First-principles data

the reaction N2O* → NO* + N* on Mo(110) precovered with 4.5 N(CH3)2 per nm², 1.12 nm² cell | harmonic transition-state theory on RPBE//rev-vdW-DF2 (remark: the layer rearranges into a higher form than its reference, and a lower one may exist; any barrier to entering the layer is left out; no saddle, as the path falls straight to the products) | log10 of the reaction probability per collision from the gas (300 °C, if the layer doesn't block it): 0.0
CH3CH(CH3)OH* dissociation to CH3CH(CH2)OH* + H* on Cl/Rh(111) with 6.0 Cl atoms/nm², 1.01 nm² surface supercell | harmonic transition-state theory on optB88-vdW//rev-vdW-DF2 (remark: the same calculation in rev-vdW-DF2 missed its lab check on clean surfaces' barriers; any barrier to entering the layer is left out; may be too fast, as any rise to the separated fragments isn't counted) | log10 of the reaction probability per collision from the gas (300 °C, if the layer doesn't block it): -3.7
the reaction RuO4* → RuO3* + O* on Ru(0001) precovered with 5.9 CO per nm², 1.02 nm² cell | harmonic transition-state theory on r²SCAN+rVV10//rev-vdW-DF2 (remark: the same calculation in rev-vdW-DF2 missed its lab check on clean surfaces' barriers; may be too fast, as any rise to the separated fragments isn't counted) | log10 of the reaction probability per collision from the gas (300 °C, if the layer doesn't block it): 0.0